DFT results

BaIrO3 in C2/c | r²SCAN | formation enthalpy: -1.8 eV/atom
rosiaite-type lead metaantimonate | r²SCAN | formation enthalpy: -1.6 eV/atom
KSn(SO4)F in P-1 | r²SCAN | formation enthalpy: -1.9 eV/atom
Eu2FeH6 in Fm-3m | r²SCAN | formation enthalpy: -0.6 eV/atom
cobalt antimonate (CoSb2O6) in P-31m | r²SCAN+U | formation enthalpy: -1.6 eV/atom
ZnScCrS4 in Imma | r²SCAN | formation enthalpy: -1.4 eV/atom
SrEr2O4 in Pnma | r²SCAN | formation enthalpy: -3.7 eV/atom
Rb3NaMo2O8 in P-3m1 | r²SCAN | formation enthalpy: -2.3 eV/atom
Ba3YB9O18 in P63/m | r²SCAN | formation enthalpy: -2.9 eV/atom
NaMgBO3 in C2/c | r²SCAN | formation enthalpy: -2.6 eV/atom
MnTaNbO6 in P42nm | r²SCAN+U | formation enthalpy: -2.9 eV/atom
barium hexaselenohypodiphosphate (Ba2P2Se6) in P21/c | r²SCAN+rVV10 | formation enthalpy: -1.2 eV/atom
Pt2Sn3 in P63/mmc | r²SCAN | formation enthalpy: -0.5 eV/atom
La3GeSe6 in Cmc21 | r²SCAN+rVV10 | formation enthalpy: -1.8 eV/atom
NaCu(SO4)F in C2/c | r²SCAN | formation enthalpy: -1.7 eV/atom
BaSrS2 in R-3m | r²SCAN+rVV10 | formation enthalpy: -2.5 eV/atom